Computed values

Task: estimate the AM05 result for Sr2RhCoSi2 (space group P-4m2, no. 115) (remark: doubtful: it includes the strain energy of another functional's geometry).
Answer: formation energy -0.62 eV per atom